DFT results

| Compound | Symmetry | Case | Theory | Remark | Result |
|---|---|---|---|---|---|
| calcite-type CO₃Zn | - | under biaxial strain of -1.5% in the (101̄0) plane | DFT-PBEsol | - | directionally averaged hole effective mass (harmonic mean) 1.596 mₑ; strain energy 3.611 meV per atom; mean in-plane normal stress in the tension-positive convention -3.515 GPa |
| tetragonal Co₂NiTi | P4/mmm | - | LAK | doubtful: it includes the strain energy of another functional's geometry | ΔEf -0.12 eV per atom |